When LiCuO2 (No. 63) is calculated with r2SCAN, the magnetic moment is 0.00 μ_B/atom.

When Ba2HfO4 (No. 139) (ion: H, by: interstitial, directions: 1) is calculated with a learned potential (on structures that it relaxed and DFT didn't), the MLIP migration barrier of interstitial H along the lowest-energy path is 0.70 eV.